## CuHfPdSi₂ [I-4m2]
PET-OMat-S (machine-learned potential) results
elastic stiffness constant C44: 66.85 GPa
ν_VRH: 0.356
longitudinal acoustic velocity (polycrystalline average): 4.970 km s⁻¹
polycrystalline transverse sound velocity: 2.352 km s⁻¹
Debye temperature from elastic constants: 319.4 K

## O₂Zr₃, (10-11) film, about 12 Å thick, with Hf for the outermost Zr
HSE03 results
calculated VBM–CBM gap: 0.0 eV

## CGe₆Si [R3m], (11-20) face, 9.5 Å film
HISS results
remark: doubtful: this k-mesh is coarse for a metal
valence band maximum below the vacuum level: 5.0 eV

## RhYZn [P-62m]
PBEsol results
remark: without LO-TO splitting
ω_max(Γ): 197 1/cm

## Nb₃S [Pm-3n]
r2SCAN results
V/N: 16 A^3/atom

## Mo₃Se₂Te₆Ti [P3m1], neutral vacancy on the Se sublattice (next to 3 Ti), 36-atom cell
r2SCAN+rVV10 results
average outward movement of the atoms coordinating the defect site: 0.854 angstrom
displacement d_max of the most displaced host atom: 2.147 angstrom

## LuO₃Y [R3c]
r2SCAN+D3(BJ) results
enthalpy of formation: -3.9 eV per atom

## AuCoCu₄Sn₆ [P-3m1], (10-10) face, 7.1 Å film
HSE06 results
remark: doubtful: it includes the strain energy of another functional's geometry
E_surf: 0.9 J m-2

## Ag₁₄GaSn [Amm2], neutral vacancy on the Ag sublattice (site 6 of 7), 32-atom cell, from the pure elements
LDA results
remark: doubtful: it includes the strain energy of another functional's geometry
defect formation enthalpy ΔHf: 0.7 eV

## ordered SnTe₀.₂₅S₁.₇₅ [Fmm2]
r2SCAN+D3(BJ) results
crystal density: 4.177 g cm⁻³
nearest-neighbor distance averaged over all atoms: 2.443 angstrom
unit cell dimension a: 7.560 angstrom
b: 7.695 angstrom
lattice constant c: 22.60 angstrom
mean bond length at the S site for 2-fold coordination: 2.422 angstrom

## K₂SSr₂Te₂ [Immm]
LDA results
remark: doubtful: it includes the strain energy of another functional's geometry
enthalpy of formation: -1.4 eV per atom

## K3Ag3Sb2 [R-3m]
PBEsol results
remark: doubtful
mean high-frequency relative permittivity: 9.406
polarization-averaged long-wavelength refractive index: 3.067

## Co₃Fe₂Mn₃ [Pmm2]
MACE-MPA-0 (machine-learned potential) results
enthalpy of formation: 0.0 eV per atom

## BiSn₅Y₈ [I-4], neutral H interstitial defect, 28-atom cell
r2SCAN results
near-Fermi-level density of states (DOS, window half-width ≈ 0.4 eV): 0.551 states/eV per atom

## Ba2InO4 [I4/mmm]
LDA results
near-Fermi-level density of states (DOS, window half-width ≈ 0.2 eV): 1.163 states/eV per atom
GH: 47.01 GPa
Hill Young's modulus EH: 122.1 GPa
elastic stiffness constant C11: 179.2 GPa
elastic stiffness constant C12: 51.51 GPa
elastic stiffness constant C13: 65.61 GPa

## cupric oxide [I4/m]
r2SCAN+D3(BJ) results
near-Fermi-level density of states (DOS, window half-width ≈ 0.4 eV): 0.527 states/eV per atom

## Al₃Au₄GeSr₂ [P-4m2], substitutional Ga on the Ge site, 1 in 4
PBEsol results
near-Fermi-level density of states (DOS, window half-width ≈ 0.4 eV): 0.418 states/eV per atom

## TiTa4Mo5 [P4/mmm], (110) surface, 4.5 Å film
r2SCAN+D3(BJ)-ATM results
remark: doubtful: it includes the strain energy of another functional's geometry
E_surf: 3.1 J m-2

## AgPdSc [I4mm]
r2SCAN results
near-Fermi-level density of states (DOS, window half-width ≈ 0.2 eV): 0.579 states/eV per atom
mean magnitude of the group velocity on the Fermi surface: 4.328 10⁵ m/s

## As₄CuLa₂Ni₃ [P-4m2], substitutional Pt on the Cu site, 1 in 4
r2SCAN results
near-Fermi-level density of states (DOS, window half-width ≈ 0.4 eV): 0.395 states/eV per atom

## Au₂MnSn₆ [Immm], (110) face, 11.1 Å film
MACE-MPA-0 (machine-learned potential) results
E_surf: 0.4 J m-2

## Pd₃S₂ [R32], (10-11) face, 4.4 Å film
PBEsol+DMFT results
highest long-lived on-site d-electron moment in the paramagnetic (PM) phase: 0.064 Bohr magnetons
largest equal-time local magnetic moment of any d shell: 0.881 Bohr magnetons
quasiparticle mass renormalisation: 1.114

## 1T-hafnium ditelluride, substitutional Ru on the Hf site, 1 in 9
r2SCAN results
near-Fermi-level density of states (DOS, window half-width ≈ 0.4 eV): 0.311 states/eV per atom

## AsIn₃S₃ [Cm]
PET-OMat-S (machine-learned potential) results
B0: 26 GPa

## InO₃Sb [R-3], sheet, 2 layers
HSEsol results
calculated min. direct gap: 4.249 eV

## Co₇Ge₆Zr₄ [Im-3m], neutral vacancy on the Co sublattice (6-fold site), 34-atom cell, from the pure elements
LDA results
defect formation enthalpy ΔHf: 2.1 eV

## Mo₄TaW₄ [I4/mmm], (100) face, 4.7 Å film
HSE12s results
calculated VBM–CBM gap: 0.0 eV

## Co₅Cu₂Ru [Immm]
vdW-DF2 results
remark: doubtful: it includes the strain energy of another functional's geometry
enthalpy of formation: 0.2 eV per atom

## MnCo4Pd [P2/m], (110) surface, 4.4 Å film
LDA+SOC results
remark: doubtful: it includes the strain energy of another functional's geometry
E_surf: 2.7 J m-2

## C₄Hf₅N [C2/m]
LDA results
near-Fermi-level density of states (DOS, window half-width ≈ 0.4 eV): 0.162 states/eV per atom

## Ge₃NiPt₂Ti₃ [Imm2], substitutional In on the Ge site (next to 2 Ni, 2 Pt and 6 Ti), 1 in 12
HSE06 results
calculated largest spacing between adjacent energy levels near the Fermi level: 0.853 eV
calculated occupied-unoccupied gap: 0.000 eV

## Ce₂HLiO₃ [Immm], (100) face, 6.9 Å film
HSE06 results
remark: doubtful: it includes the strain energy of another functional's geometry
E_surf: 0.9 J m-2